Relaxed structures from a DFT study of these cases:
- a Si dangling bond (backed by three N) with added O near the interface of Si3N4 on the polar faces of GaN
- a Si dangling bond (backed by three N) near the interface of Si3N4 on the polar faces of GaN

They can include metastable forms and reference structures, such as a clean host or a free molecule. Learned potentials proposed many of the starting structures, and made any amorphous part.

A periodic cell (Ga75H20N146OSi50, net moment 1 μB), relaxed in r2SCAN:
292
Lattice="11.4786 0 0 -0.4415 11.4701 0 -0.2932 -0.2245 23.9293" pbc="T T T"
H 7.281 10.264 0.02
N 10.171 1.212 0.467
N 0.03 6.619 0.557
N 9.207 4.389 0.715
N 1.693 0.42 0.838
N 7.005 1.957 0.797
N 3.851 2.703 0.835
N 6.157 4.969 0.762
N 2.173 8.845 0.828
N 10.545 9.623 0.786
N 4.312 11.081 0.779
N 0.776 3.546 0.864
N 3.062 5.761 0.853
N 8.309 7.345 0.943
N 5.269 8.07 0.902
N 7.428 10.387 1.01
Ga 8.75 2.482 1.271
Ga 9.239 10.957 1.331
Ga 6.54 0.259 1.441
Ga 0.412 1.659 1.382
Ga 5.699 3.152 1.419
Ga 10.97 4.863 1.442
Ga 4.757 6.253 1.404
Ga 1.793 7.018 1.364
Ga 10.139 7.832 1.362
Ga 0.85 10.172 1.39
Ga 3.38 0.891 1.454
Ga 2.598 4.072 1.472
Ga 7.866 5.55 1.479
Ga 3.923 9.328 1.49
Ga 6.999 8.603 1.568
N 0.363 1.731 3.348
N 8.803 2.496 3.278
N 1.699 7.081 3.346
N 10.112 7.84 3.317
N 9.226 10.929 3.303
N 6.54 0.189 3.394
N 3.48 0.941 3.402
N 5.661 3.252 3.369
N 2.579 3.994 3.409
N 10.977 4.824 3.354
N 7.882 5.54 3.39
N 4.82 6.306 3.376
N 3.914 9.357 3.407
N 0.82 10.116 3.36
N 7.007 8.605 3.468
Ga 1.69 0.441 3.994
Ga 10.098 1.228 4.001
Ga 7.018 1.987 3.965
Ga 3.907 2.726 4.031
Ga 0.813 3.501 4.006
Ga 9.218 4.259 3.993
Ga 6.106 5.023 4.023
Ga 3.031 5.799 3.984
Ga -0.044 6.597 4.022
Ga 8.356 7.329 4.023
Ga 2.128 8.854 4.019
Ga 10.537 9.641 3.98
Ga 7.46 10.421 4.009
Ga 5.232 8.074 4.055
Ga 4.351 11.15 4.053
N 7.01 1.986 5.93
N 9.219 4.271 5.938
N 3.025 5.801 5.944
N 10.531 9.646 5.934
N 1.692 0.455 5.96
N 10.096 1.221 5.958
N 3.906 2.741 5.976
N 0.814 3.507 5.955
N 6.117 5.029 5.96
N -0.062 6.58 5.963
N 8.346 7.341 5.958
N 5.228 8.091 5.986
N 2.132 8.872 5.964
N 7.456 10.413 5.956
N 4.346 11.158 5.993
Ga 6.562 0.208 6.599
Ga 3.45 0.965 6.622
Ga 0.383 1.73 6.626
Ga 8.765 2.489 6.59
Ga 5.675 3.242 6.595
Ga 2.581 4.021 6.604
Ga 10.985 4.785 6.593
Ga 7.886 5.55 6.565
Ga 4.786 6.296 6.599
Ga 1.717 7.083 6.593
Ga 10.106 7.877 6.6
Ga 7.005 8.624 6.574
Ga 3.897 9.37 6.607
Ga 0.811 10.149 6.618
Ga 9.218 10.909 6.611
N 8.758 2.499 8.538
N 5.665 3.24 8.542
N 10.994 4.79 8.54
N 7.879 5.566 8.498
N 4.787 6.288 8.54
N 1.719 7.09 8.53
N 10.109 7.908 8.543
N 6.998 8.632 8.513
N 3.892 9.361 8.542
N 6.548 0.201 8.556
N 3.446 0.974 8.572
N 0.389 1.733 8.593
N 2.578 4.021 8.558
N 0.815 10.153 8.582
N 9.214 10.913 8.566
Ga 9.206 4.304 9.126
Ga -0.055 6.603 9.129
Ga 8.335 7.357 9.113
Ga 5.234 8.083 9.129
Ga 10.088 1.231 9.194
Ga 6.991 1.986 9.19
Ga 3.897 2.756 9.226
Ga 0.837 3.517 9.248
Ga 6.127 5.019 9.158
Ga 3.013 5.801 9.2
Ga 2.132 8.864 9.214
Ga 7.442 10.403 9.183
Ga 4.317 11.148 9.17
Ga 1.706 0.447 9.277
Ga 10.546 9.684 9.279
N 9.198 4.346 11.047
N -0.067 6.638 11.042
N 8.345 7.382 11.024
N 10.065 1.249 11.131
N 6.138 4.991 11.107
N 3.001 5.807 11.143
N 5.246 8.047 11.056
N 7.423 10.408 11.149
N 4.274 11.107 11.1
N 1.711 0.439 11.245
N 6.99 1.977 11.154
N 3.894 2.768 11.179
N 0.831 3.535 11.244
N 2.138 8.845 11.163
N 10.548 9.749 11.303
Ga 10.961 4.874 11.648
Ga 6.468 0.172 11.706
Ga 8.775 2.569 11.69
Ga 7.869 5.629 11.706
Ga 4.792 6.256 11.704
Ga 10.091 7.904 11.72
Ga 6.997 8.596 11.68
Ga 3.932 9.292 11.718
Ga 5.663 3.23 11.789
Ga 1.665 7.061 11.794
Ga 3.478 0.97 11.866
Ga 0.353 1.717 11.852
Ga 2.606 4.065 11.949
Ga 9.125 11.006 11.859
Ga 0.92 10.123 12
H 3.695 1.12 13.438
H 0.225 1.516 13.39
N 6.099 0.049 13.538
N 8.969 2.95 13.538
N 10.795 5.208 13.579
N 8.081 5.775 13.622
N 5.011 6.114 13.599
N 9.99 7.826 13.615
N 6.987 8.29 13.564
N 1.378 7.155 13.703
N 4.062 8.71 13.675
N 2.948 4.304 13.825
N 9.03 -0.001 13.923
N 5.573 3.159 13.887
N 1.54 9.856 13.92
H -0.011 4.544 13.998
H 6.544 3.417 14.104
Si 9.155 4.574 14.066
Si 8.396 7.422 14.126
H 4.26 9.642 14.074
Si 5.491 7.632 14.159
Si -0.226 6.847 14.255
Si 4.549 4.683 14.4
Si 2.37 8.382 14.404
H 0.476 2.661 14.453
H 9.319 10.961 14.473
Si 5.617 1.371 14.59
Si 6.957 11.204 14.595
Si 8.852 1.719 14.705
N 0.556 3.407 15.149
N 7.274 1.395 15.278
Si 2.173 3.942 15.3
Si 0.914 10.584 15.275
N 1.529 0.795 15.536
N 9.197 4.31 15.731
N 10.682 10.626 15.698
N 8.46 7.869 15.832
N 4.655 0.496 15.891
N 10.108 1.819 15.911
N 3.346 2.772 15.886
N 5.698 7.672 15.862
N 6.575 10.195 15.888
N -0.424 6.771 16.013
N 2.793 8.147 16.034
N 4.701 4.863 16.138
Si 10.615 3.446 16.151
Si -0.092 0.785 16.297
Si 3.02 1.202 16.301
H 9.046 5.102 16.34
N 1.945 5.265 16.433
Si 7.03 8.616 16.381
Si 4.33 7.927 16.804
Si 9.769 7.569 16.895
N 1.299 9.998 16.932
Si 5.24 10.862 16.874
Si 4.494 3.39 17.03
H 6.374 2.103 17.086
Si 0.48 5.737 17.142
Si 3.44 5.49 17.301
Si -0.348 10.169 17.314
N 4.26 9.581 17.507
N 11.038 4.192 17.603
Si 2.529 9.085 17.611
N 5.646 2.374 17.753
H 6.697 5.998 17.802
N -0.131 0.297 18.018
N 2.6 1.374 17.954
N 3.893 6.891 18.033
N 10.299 8.883 17.951
N 6.854 0.139 18.119
N 9.295 6.419 18.088
N 7.161 8.831 18.097
N 3.466 4.047 18.262
H 2.072 0.617 18.364
H 8.765 2.028 18.574
N 0.531 6.7 18.598
Si 7.825 5.878 18.733
Si 7.422 10.441 18.829
Si 2.627 2.763 18.966
Si 10.002 3.829 18.996
Si 5.901 1.225 19.118
N 9.614 2.151 19.124
N 8.296 4.333 19.272
Si 10.398 0.667 19.436
Si 10.48 6.459 19.367
N 2.092 8.787 19.368
N 9.01 10.671 19.501
Si 6.544 8.287 19.596
Si 10.099 9.267 19.645
N 4.939 -0.085 19.921
N 1.177 2.942 19.949
Si 1.585 7.184 19.929
N 10.754 4.916 20.083
N 3.743 2.324 20.182
N 5.67 4.776 20.224
N 7.326 6.827 20.248
N 2.244 5.625 20.318
N 9.788 7.734 20.297
N 6.682 9.862 20.269
N 6.388 2.323 20.392
N 5.053 7.973 20.367
N 2.129 0.271 20.523
Si 7.198 3.819 20.463
Si 0.892 4.539 20.613
N -0.044 9.829 20.627
Si 1.716 10.011 20.593
Si 3.753 0.732 20.788
Si 4.92 3.321 20.761
Si 5.609 6.397 20.833
Si 4.792 9.771 20.818
Si 1.118 1.55 21.07
H -0.408 10.638 21.147
N 10.984 0.891 21.169
Si 8.675 7.368 21.523
H 0.193 8.235 21.55
N 0.666 7.329 21.567
N 3.154 9.847 21.689
Si 7.257 10.129 21.899
N 8.373 0.286 22.175
N 7.43 4.149 22.201
N 0.677 4.79 22.333
N 8.154 8.744 22.311
N 4.564 3.601 22.423
N 9.503 6.019 22.396
N 5.548 10.183 22.391
H 7.578 0.821 22.548
N 4.071 0.918 22.466
Si 9.817 1.227 22.529
N 1.683 2.29 22.54
O 5.581 6.182 22.451
N 10.139 2.991 22.552
Si -0.19 6.229 22.671
Si 9.002 4.346 22.875
Si 3.436 2.388 23.041
Si 5.857 4.616 22.969
Si 4.052 10.818 22.962
Si 0.383 3.311 23.08
H 1.939 8.622 23.736
H 10.193 9.391 23.694
H 5.027 7.859 23.812
H 7.946 7.252 23.863

A periodic cell (Ga75H20N146OSi50, net moment 1 μB), relaxed in r2SCAN:
292
Lattice="11.4786 0 0 -0.4415 11.4701 0 -0.2932 -0.2245 23.9293" pbc="T T T"
H 7.216 10.269 0.014
N 10.153 1.23 0.436
N 0.022 6.626 0.543
N 9.176 4.401 0.685
N 1.681 0.432 0.833
N 6.985 1.957 0.798
N 3.835 2.708 0.832
N 0.75 3.56 0.834
N 6.119 4.972 0.779
N 2.164 8.856 0.817
N 10.533 9.632 0.773
N 4.3 11.078 0.771
N 8.291 7.346 0.924
N 5.258 8.044 0.871
N 7.405 10.387 1
N 3.038 5.763 1.056
Ga 8.729 2.491 1.244
Ga 10.101 7.846 1.34
Ga 9.211 10.959 1.3
Ga 6.524 0.257 1.435
Ga 3.378 0.871 1.44
Ga 0.384 1.659 1.352
Ga 5.693 3.167 1.407
Ga 10.933 4.869 1.419
Ga 1.706 7.09 1.397
Ga 3.969 9.279 1.44
Ga 0.836 10.182 1.373
Ga 2.545 3.975 1.497
Ga 7.84 5.557 1.463
Ga 4.835 6.321 1.455
Ga 6.928 8.588 1.522
N 0.348 1.735 3.33
N 8.79 2.499 3.265
N 10.959 4.826 3.338
N 10.099 7.84 3.304
N 0.806 10.115 3.349
N 9.212 10.932 3.285
N 6.526 0.188 3.393
N 3.466 0.943 3.394
N 5.646 3.248 3.369
N 2.558 3.995 3.413
N 7.863 5.542 3.384
N 4.784 6.285 3.413
N 1.688 7.077 3.351
N 3.894 9.362 3.397
N 7 8.605 3.458
Ga 1.675 0.443 3.98
Ga 10.08 1.227 3.985
Ga 7.007 1.981 3.954
Ga 3.903 2.716 4.032
Ga 0.779 3.497 4.005
Ga 9.197 4.259 3.982
Ga 6.097 5.01 4.029
Ga 3.009 5.794 4.021
Ga -0.073 6.595 4.018
Ga 8.338 7.335 4.01
Ga 5.22 8.088 4.031
Ga 2.125 8.871 4.014
Ga 10.521 9.643 3.967
Ga 7.447 10.413 3.992
Ga 4.337 11.144 4.042
N 10.087 1.218 5.95
N 7.001 1.982 5.927
N 9.21 4.269 5.932
N 10.522 9.643 5.928
N 1.681 0.452 5.953
N 3.894 2.738 5.977
N 0.803 3.505 5.953
N 6.109 5.026 5.966
N 3.009 5.797 5.963
N -0.072 6.578 5.959
N 8.339 7.338 5.954
N 5.218 8.088 5.977
N 2.122 8.868 5.963
N 7.448 10.41 5.951
N 4.336 11.155 5.99
Ga 6.554 0.202 6.592
Ga 3.44 0.956 6.619
Ga 0.372 1.722 6.622
Ga 8.757 2.486 6.584
Ga 5.669 3.236 6.595
Ga 2.569 4.013 6.611
Ga 10.973 4.784 6.592
Ga 7.88 5.55 6.564
Ga 4.781 6.299 6.6
Ga 1.702 7.085 6.6
Ga 10.095 7.876 6.598
Ga 6.996 8.62 6.566
Ga 3.89 9.365 6.603
Ga 0.801 10.146 6.615
Ga 9.207 10.906 6.604
N 8.756 2.495 8.535
N 5.663 3.234 8.543
N 10.99 4.788 8.541
N 7.877 5.563 8.499
N 4.785 6.286 8.545
N 1.713 7.087 8.537
N 10.106 7.902 8.547
N 6.992 8.625 8.512
N 3.888 9.354 8.544
N 6.544 0.193 8.555
N 3.441 0.964 8.573
N 0.385 1.725 8.593
N 2.573 4.015 8.562
N 0.813 10.146 8.586
N 9.211 10.907 8.565
Ga 9.202 4.299 9.128
Ga -0.058 6.599 9.14
Ga 8.33 7.353 9.118
Ga 5.231 8.082 9.138
Ga 10.082 1.225 9.194
Ga 6.99 1.976 9.187
Ga 3.894 2.746 9.22
Ga 0.829 3.511 9.245
Ga 6.125 5.015 9.157
Ga 3.011 5.798 9.201
Ga 2.132 8.859 9.222
Ga 7.44 10.395 9.183
Ga 4.315 11.138 9.173
Ga 1.703 0.44 9.282
Ga 10.542 9.678 9.281
N 8.345 7.377 11.032
N 10.063 1.244 11.133
N 9.199 4.341 11.051
N 6.141 4.985 11.107
N 3.006 5.802 11.144
N -0.059 6.635 11.057
N 5.246 8.048 11.073
N 4.276 11.094 11.109
N 6.994 1.963 11.154
N 3.895 2.756 11.172
N 0.827 3.527 11.24
N 2.146 8.833 11.177
N 7.429 10.395 11.152
N 1.715 0.427 11.261
N 10.554 9.743 11.313
Ga 6.475 0.157 11.712
Ga 8.774 2.566 11.698
Ga 10.961 4.868 11.655
Ga 7.871 5.624 11.716
Ga 4.798 6.253 11.705
Ga 10.092 7.898 11.73
Ga 6.999 8.588 11.701
Ga 3.933 9.283 11.75
Ga 5.667 3.218 11.775
Ga 1.677 7.052 11.816
Ga 3.486 0.962 11.865
Ga 0.35 1.71 11.854
Ga 2.604 4.052 11.927
Ga 9.127 11.001 11.866
Ga 0.929 10.104 12.01
H 3.742 1.112 13.441
H 0.21 1.522 13.391
N 6.108 0.005 13.544
N 8.953 2.953 13.549
N 10.799 5.202 13.586
N 8.087 5.777 13.631
N 5.017 6.105 13.6
N 10.003 7.821 13.626
N 6.989 8.283 13.59
N 1.408 7.128 13.738
N 4.064 8.683 13.741
N 2.954 4.278 13.799
N 9.034 -0.006 13.928
N 5.583 3.136 13.864
H -0.009 4.537 14.006
N 1.571 9.815 13.956
H 6.555 3.388 14.081
Si 9.156 4.575 14.083
Si 8.407 7.421 14.148
H 4.268 9.621 14.123
Si 5.501 7.612 14.195
Si -0.211 6.839 14.265
Si 4.56 4.652 14.357
H 0.452 2.664 14.458
Si 2.39 8.337 14.482
H 9.331 10.966 14.478
Si 5.611 1.334 14.58
Si 6.967 11.176 14.612
Si 8.846 1.716 14.709
N 0.557 3.403 15.158
Si 0.903 10.601 15.25
N 7.267 1.375 15.276
Si 2.181 3.909 15.27
N 1.53 0.809 15.502
N 10.678 10.648 15.677
N 3.376 2.741 15.847
N 9.21 4.33 15.75
N 4.666 0.464 15.902
N 10.105 1.839 15.909
N 5.702 7.65 15.905
N 8.479 7.86 15.853
N 6.596 10.175 15.919
N -0.378 6.792 16.014
N 4.716 4.836 16.087
Si 10.619 3.463 16.181
N 2.812 8.041 16.169
Si -0.092 0.808 16.279
Si 3.029 1.179 16.278
H 9.046 5.119 16.362
N 1.961 5.258 16.399
Si 7.048 8.592 16.436
Si 9.815 7.588 16.898
Si 4.384 7.926 16.904
N 1.299 10.031 16.891
Si 5.282 10.867 16.916
Si 4.546 3.344 16.982
H 6.434 2.068 17.063
Si 3.456 5.396 17.208
Si 0.51 5.755 17.154
Si -0.353 10.201 17.298
N 4.256 9.581 17.521
N 11.081 4.213 17.62
Si 2.521 9.17 17.598
N 5.708 2.368 17.719
H 6.829 6.042 17.832
N 2.604 1.354 17.928
N 10.316 8.918 17.941
N -0.131 0.322 18.001
N 9.412 6.435 18.089
N 4.072 6.699 18.106
N 7.106 8.778 18.143
N 6.871 0.128 18.164
N 3.502 4.001 18.197
H 2.067 0.609 18.344
N 0.617 6.748 18.591
H 8.745 2.148 18.677
Si 7.939 5.997 18.797
Si 2.681 2.733 18.938
Si 7.391 10.369 18.872
Si 5.931 1.28 19.148
N 9.655 2.211 19.124
Si 10.075 3.891 19.063
N 2.112 8.855 19.332
Si 10.376 0.689 19.416
N 8.37 4.436 19.353
Si 10.579 6.516 19.375
N 8.997 10.677 19.497
Si 10.123 9.299 19.646
Si 6.514 8.142 19.707
Si 4.302 6.296 19.844
N 4.988 -0.053 19.936
Si 1.619 7.273 19.94
N 1.305 3.035 19.966
N 3.812 2.31 20.135
N 5.44 4.898 20.147
N 10.948 4.983 20.09
N 7.508 6.877 20.237
N 4.9 7.963 20.226
N 2.58 5.868 20.281
N 9.913 7.772 20.32
N 6.661 9.767 20.308
N 6.408 2.479 20.373
Si 7.113 4.053 20.44
N 2.151 0.325 20.504
Si 1.15 4.663 20.616
N -0.015 9.892 20.601
Si 1.731 10.07 20.58
Si 3.788 0.742 20.793
Si 4.903 3.376 20.758
Si 4.8 9.746 20.792
N 10.999 0.943 21.135
Si 1.14 1.602 21.051
H -0.377 10.701 21.121
Si 8.694 7.389 21.468
H 0.176 8.24 21.528
N 0.713 7.374 21.571
N 3.152 9.888 21.663
Si 7.272 10.113 21.909
N 8.371 0.308 22.127
N 7.349 4.322 22.183
N 0.803 4.842 22.343
N 8.238 8.778 22.311
N 4.517 3.658 22.419
N 9.547 6.032 22.363
N 5.549 10.185 22.381
H 7.564 0.849 22.459
N 4.086 0.94 22.472
Si 9.807 1.266 22.489
N 1.678 2.305 22.538
N 10.124 3.046 22.518
Si -0.168 6.244 22.64
O 5.433 6.308 22.566
Si 8.957 4.407 22.837
Si 3.438 2.406 23.033
Si 0.378 3.352 23.036
Si 5.774 4.771 22.954
Si 4.066 10.822 22.952
H 5.252 7.01 23.252
H 1.92 8.617 23.724
H 10.156 9.388 23.681
H 7.927 7.254 23.842

A periodic cell (Ga75H20N146OSi50, charge +1), relaxed in HSE06:
292
Lattice="11.4786 0 0 -0.4415 11.4701 0 -0.2932 -0.2245 23.9293" pbc="T T T"
H 7.256 10.407 0.005
N 10.126 1.217 0.433
N -0.007 6.63 0.532
N 6.082 5.085 0.648
N 9.149 4.409 0.68
N 6.959 1.993 0.79
N 3.788 2.713 0.837
N 0.715 3.549 0.839
N 2.137 8.862 0.834
N 10.516 9.641 0.786
N 4.285 11.097 0.79
N 1.662 0.431 0.85
N 3.01 5.779 0.868
N 8.283 7.385 0.905
N 5.231 8.103 0.875
N 7.396 10.431 1.001
Ga 8.707 2.508 1.247
Ga 5.656 3.223 1.345
Ga 9.212 10.973 1.333
Ga 0.372 1.669 1.37
Ga 10.918 4.877 1.416
Ga 7.805 5.592 1.415
Ga 4.701 6.293 1.401
Ga 1.743 7.033 1.368
Ga 10.109 7.848 1.351
Ga 0.815 10.186 1.403
Ga 6.518 0.303 1.464
Ga 3.338 0.909 1.478
Ga 2.537 4.091 1.466
Ga 6.968 8.638 1.536
Ga 3.885 9.341 1.499
N 0.333 1.745 3.338
N 8.777 2.513 3.256
N 5.632 3.29 3.319
N 10.945 4.842 3.331
N 7.847 5.563 3.34
N 1.668 7.101 3.348
N 10.086 7.856 3.306
N 9.203 10.946 3.301
N 6.514 0.214 3.401
N 3.456 0.958 3.411
N 2.544 4.011 3.402
N 4.79 6.333 3.367
N 6.98 8.63 3.441
N 3.889 9.377 3.409
N 0.796 10.132 3.367
Ga 6.987 2.023 3.941
Ga 1.662 0.46 3.997
Ga 10.069 1.247 3.994
Ga 3.888 2.753 4.013
Ga 0.779 3.517 3.997
Ga 9.184 4.283 3.964
Ga 6.08 5.048 4.002
Ga 3.002 5.817 3.976
Ga -0.074 6.609 4.015
Ga 8.327 7.346 3.998
Ga 2.103 8.869 4.025
Ga 10.512 9.654 3.98
Ga 7.437 10.439 4.005
Ga 5.212 8.095 4.05
Ga 4.327 11.168 4.059
N 6.994 2.004 5.913
N 0.798 3.52 5.948
N 9.202 4.287 5.916
N 6.105 5.045 5.943
N 3.012 5.815 5.938
N 8.331 7.354 5.94
N 10.518 9.657 5.934
N 1.678 0.468 5.962
N 10.081 1.235 5.952
N 3.895 2.756 5.963
N -0.076 6.591 5.957
N 5.218 8.106 5.982
N 2.121 8.884 5.969
N 7.444 10.426 5.953
N 4.334 11.17 5.997
Ga 6.552 0.225 6.59
Ga 3.439 0.98 6.617
Ga 0.37 1.743 6.621
Ga 8.751 2.506 6.575
Ga 5.663 3.258 6.583
Ga 2.569 4.033 6.591
Ga 10.968 4.797 6.583
Ga 7.874 5.564 6.551
Ga 4.775 6.31 6.589
Ga 1.703 7.093 6.588
Ga 10.092 7.886 6.592
Ga 6.996 8.635 6.569
Ga 3.887 9.381 6.609
Ga 0.8 10.161 6.618
Ga 9.207 10.922 6.606
N 8.759 2.507 8.528
N 5.666 3.248 8.535
N 10.993 4.797 8.535
N 7.882 5.573 8.489
N 4.789 6.297 8.537
N 1.719 7.095 8.53
N 10.11 7.912 8.54
N 7.001 8.637 8.513
N 3.894 9.367 8.549
N 6.549 0.209 8.552
N 3.447 0.981 8.573
N 0.391 1.74 8.592
N 2.58 4.028 8.55
N 0.816 10.159 8.586
N 9.216 10.92 8.566
Ga 9.208 4.308 9.119
Ga 6.132 5.027 9.145
Ga -0.054 6.607 9.126
Ga 8.339 7.361 9.11
Ga 5.239 8.089 9.127
Ga 10.09 1.24 9.186
Ga 6.995 1.993 9.179
Ga 3.899 2.764 9.216
Ga 0.84 3.525 9.237
Ga 3.016 5.807 9.192
Ga 2.133 8.868 9.209
Ga 7.444 10.411 9.176
Ga 4.322 11.155 9.168
Ga 1.708 0.453 9.274
Ga 10.547 9.686 9.273
N 9.214 4.342 11.045
N -0.049 6.637 11.046
N 8.363 7.379 11.027
N 10.081 1.252 11.129
N 6.157 4.991 11.097
N 3.018 5.81 11.142
N 5.264 8.051 11.066
N 4.291 11.105 11.107
N 7.004 1.977 11.151
N 3.908 2.772 11.178
N 0.851 3.54 11.238
N 2.151 8.842 11.169
N 7.439 10.409 11.15
N 1.727 0.437 11.254
N 10.563 9.746 11.311
Ga 10.976 4.871 11.642
Ga 6.486 0.174 11.705
Ga 8.789 2.568 11.689
Ga 7.889 5.622 11.702
Ga 4.811 6.252 11.687
Ga 10.111 7.898 11.723
Ga 7.022 8.596 11.677
Ga 3.942 9.289 11.711
Ga 0.369 1.725 11.846
Ga 5.679 3.232 11.769
Ga 1.682 7.058 11.795
Ga 9.144 11.009 11.843
Ga 3.498 0.973 11.86
Ga 2.624 4.068 11.943
Ga 0.937 10.12 11.993
H 3.734 1.125 13.443
H 0.251 1.545 13.396
N 6.138 0.065 13.548
N 8.985 2.942 13.544
N 10.829 5.186 13.583
N 8.112 5.754 13.621
N 5.05 6.101 13.586
N 10.026 7.798 13.624
N 7.025 8.278 13.57
N 1.414 7.13 13.723
N 4.08 8.687 13.701
N 2.987 4.31 13.835
N 9.057 0.009 13.935
N 5.609 3.161 13.9
H 0.021 4.524 13.997
N 1.587 9.827 13.96
H 6.584 3.418 14.092
Si 9.191 4.56 14.071
Si 8.431 7.392 14.122
Si 5.524 7.618 14.13
H 4.282 9.624 14.078
Si -0.194 6.819 14.264
Si 4.589 4.679 14.391
Si 2.398 8.345 14.43
H 0.551 2.677 14.491
H 9.347 10.969 14.476
Si 5.66 1.385 14.593
Si 6.992 11.21 14.605
Si 8.891 1.72 14.716
N 0.623 3.422 15.188
N 7.309 1.391 15.308
Si 2.235 3.962 15.319
Si 0.939 10.578 15.285
N 1.56 0.784 15.575
N 9.252 4.302 15.737
N 10.71 10.62 15.689
N 5.721 7.665 15.838
N 8.496 7.817 15.835
N 4.703 0.519 15.908
N 10.158 1.825 15.914
N 3.421 2.788 15.892
N 6.614 10.185 15.895
N -0.365 6.746 16.028
N 4.744 4.895 16.148
N 2.829 8.043 16.11
Si 10.668 3.448 16.17
Si -0.076 0.764 16.319
Si 3.061 1.221 16.303
H 9.077 5.077 16.36
Si 7.072 8.587 16.35
N 2.017 5.289 16.478
Si 4.402 8.043 16.765
Si 9.807 7.514 16.898
N 1.299 9.962 16.93
Si 5.29 10.885 16.871
H 6.453 2.089 17.046
Si 4.577 3.395 17.029
Si 0.524 5.722 17.18
Si 3.512 5.483 17.301
Si -0.357 10.13 17.302
N 4.258 9.623 17.485
N -0.38 4.177 17.629
Si 2.53 9.084 17.614
N 5.757 2.387 17.739
H 6.845 5.938 17.813
N 2.618 1.413 17.946
N 10.294 8.849 17.937
N -0.175 0.225 18.035
N 9.411 6.366 18.106
N 4.029 6.984 18.109
N 7.069 8.698 18.072
N 6.867 0.053 18.175
H 2.056 0.677 18.349
N 3.562 4.065 18.262
H 8.834 2.085 18.5
N 0.645 6.678 18.639
Si 7.942 5.878 18.798
Si 7.303 10.235 18.874
Si 2.695 2.787 18.965
Si 6.005 1.267 19.097
N 9.653 2.135 19.099
Si 10.096 3.818 19.059
N 4.816 7.072 19.337
Si 10.316 0.598 19.432
N 8.38 4.33 19.357
Si 10.586 6.453 19.398
N 2.164 8.771 19.354
Si 6.363 7.89 19.454
N 8.892 10.561 19.537
Si 10.081 9.216 19.629
N 4.947 0.052 19.874
N 1.272 2.99 19.961
Si 1.69 7.163 19.966
N 10.925 4.918 20.099
N 3.755 2.302 20.189
N 5.521 4.53 20.174
N 7.416 6.794 20.213
N 9.864 7.703 20.321
N 6.391 9.502 20.259
N 6.527 2.246 20.437
N 2.605 5.721 20.372
N 2.092 0.26 20.478
Si 7.153 3.888 20.454
Si 4.418 5.82 20.542
Si 1.71 10.007 20.521
N -0.034 9.819 20.556
Si 1.099 4.589 20.664
Si 3.688 0.734 20.775
Si 4.838 10.144 20.816
Si 5.02 3.07 20.869
Si 1.083 1.56 21.03
N 10.954 0.873 21.13
H -0.388 10.625 21.085
Si 8.629 7.298 21.429
N 0.71 7.299 21.537
H 0.168 8.157 21.45
N 3.241 9.891 21.584
Si 7.25 10.018 21.874
N 8.376 0.189 22.112
O 4.995 6.111 22.1
N 7.319 4.304 22.17
N 9.506 5.989 22.346
N 8.135 8.67 22.272
H 7.557 0.726 22.409
N 0.725 4.784 22.356
N 5.576 10.35 22.383
N 3.98 0.905 22.457
Si 9.781 1.208 22.503
N 1.611 2.26 22.527
N 10.064 2.989 22.51
N 4.544 3.499 22.453
Si -0.201 6.204 22.648
Si 8.927 4.371 22.844
Si 5.689 4.749 22.837
Si 4.054 10.865 23
Si 3.349 2.373 23.056
Si 0.315 3.306 23.054
H 1.89 8.625 23.745
H 10.174 9.41 23.697
H 7.95 7.324 23.826
H 4.955 7.874 23.785
